Calculated properties

HSE03 run on K3ZnF6 (P-1, No. 2), under biaxial strain of +3% in the (001) plane, other dimensions fixed finished: elastic strain energy = 6.517 meV atom⁻¹, mean biaxial stress (tension positive) = 1.847 GPa
PET-OMat-S (machine-learned potential) run on Ag2CdGeS4 (I-42m, No. 121), +2% [100] uniaxial strain finished: elastic strain energy = 0.841 meV atom⁻¹, longitudinal stress in uniaxial tension (+) or compression (−) = 0.578 GPa